[LAK on r2SCAN geometries] amorphous InGaZnO4 (cooled at 270 K/ps), O atom (neighbours Ga at 1.78 Å (which has 4 O), Ga at 1.79 Å (4 O); 3.39 Å from the defect) at interstitial H (charge -1; as H on metal; nearest metals Zn at 1.6 Å, Zn at 1.8 Å, In at 2.7 Å, Zn at 3.2 Å and Zn at 3.6 Å) (remark: such values missed their lab check; a learned potential made the glass; the structure isn't a minimum in HSE06; usually not the lowest form at this charge): quadrupole coupling C_Q of ¹⁷O = -5.32 MHz, field-gradient asymmetry η = 0.50